First-principles data

1. cubic Mo6PtSn in Pm-3: LDA energy of mixing from Mo3Sn and Mo3Pt in the Pm-3n structure -6.244 meV/atom